zinc-blende InP (F-43m), P on In's site, charge +1, spin 1/2, about C3v symmetry, nucleus: In with 4 P at 2.54 to 2.61 Å, 6.44 Å from the atom with the most spin, mean of 3 alike | hybrid DFT (HSE06) (remark: its structure isn't quite that of the measured centre; the isotropic part lacks core polarization) | A_iso(¹¹⁵In) 98.2 MHz | anisotropic ¹¹⁵In hyperfine interaction constant b (A∥ = a + 2b) 5.31 MHz
cubic In2O3, N replacing O paired with Zn replacing In (N_O–Zn_In), charge +2, spin 1, on the In site with 6 O at a mean 2.19 Å, about C1 symmetry, nucleus: In with 5 O at 2.09 to 2.18 Å, 2.68 Å from the atom with the most spin | hybrid DFT (HSE06) (remark: the isotropic part lacks core polarization) | A_iso(¹¹⁵In) -20.1 MHz | anisotropic ¹¹⁵In hyperfine interaction constant b (A∥ = a + 2b) 4.61 MHz